DFT results

## rhombohedral Bi2Te2Se(0001) grown on SiC(110) (F-43m)
r²SCAN+rVV10 results
ideal work of separation: 0.50 J m⁻²
shortest nearest-neighbour distance across the interface: 2.17 angstrom
interface dipole barrier: -0.79 eV